First-principles data

With MACE-MPA-0 (machine-learned potential), we obtain for ZrTaCN (P3m1) an elastic stiffness c44 of 123.1 GPa, a polycrystalline Poisson's ratio ν (Hill average) of 0.271, a speed of sound (longitudinal, polycrystalline) of 6.778 km s⁻¹, a transverse elastic wave velocity in the polycrystal of 3.799 km s⁻¹ and a Θ_D (elastic) of 554.1 K.
With HSE06, we obtain for a Nb_Mo center (next to 6 Se) in MoSeTe (P-6m2) (1 in 8) a theoretical maximum gap around the Fermi energy of 0.644 eV and a theoretical HOMO-LUMO energy gap ΔE_HL of 0.000 eV.
With PBE, we obtain for the (001) face of calcium molybdenum oxide (CaMoO4) (I41/a) (8.3 Å film) an electron affinity (EA) of 3.82 eV.
Calculations on the (110) surface of TiCo2Mn (Fm-3m) (8.0 Å film) with revPBE (remark: doubtful) yield a work function Φ of 3.98 eV.
Calculations on the (110) GeTe4Zr surface (Cmc21) (3.9 Å film) with r²SCAN yield an ionization potential (IP) of 5.25 eV.
With HSE06, we obtain for an isolated sheet of ordered HfSTe0.5Se0.5 an ionization potential (IP) of 5.67 eV.
Calculations on tantalum vanadium nitride (TaVN2) (P-6m2) with PBE yield a cell volume per atom of 9.9 Å3/atom.
Calculations on lanthanum rhodium tin antimonide (La3Rh3Sn2Sb) (Amm2) with r²SCAN yield a density of states within about 0.4 eV of the Fermi energy of 0.435 states/eV per atom.